Calculated properties

SrLaNiO₄ in #107 by PBEsol+DMFT at 600 K, paramagnetic -> mass enhancement m*/m from DFT+DMFT 2.4, DMFT Sommerfeld coefficient per mole of formula units 7.8 mJ/(mol K²), maximum DMFT instantaneous local moment √⟨m_z²⟩ 1.35 μB, DMFT long-time local moment along one axis in the paramagnetic state, maximum over sites 0.6 μB, charge gap of the paramagnetic DMFT solution 0.0 eV